Calculated properties

## Ru(0001), with a quarter layer of O in hcp hollows (2×2), surface Ru atom (bonded to 9 Ru, and to Cl of the adsorbate; 1.2 Å below the adsorbate-free surface's top heavy atom) beside intact adsorbed SiCl4, coverage 0.99 per nm²
r2SCAN+rVV10 results
remark: at best metastable, as a reacted form is lower
lower end of the Ru–Ru bond-length range: 2.58 Å
length of the longest ruthenium–ruthenium bond: 2.72 Å
bond length between surface Ru and adsorbate Cl: 2.61 Å